Al2CS (space group R3m) / GGA-PBE / lowest zone-centre optic mode frequency (negative when imaginary): 149.9 cm⁻¹